Computed values

Crystal; Symmetry; Functional; Remark; Energy of mixing from RbBrF2 and CsBrF2 in the R-3m structure [meV/atom]
Rb2CsBr3F6; C2/m; PBEsol+D3(BJ); doubtful: it includes the strain energy of another functional's geometry; 0.128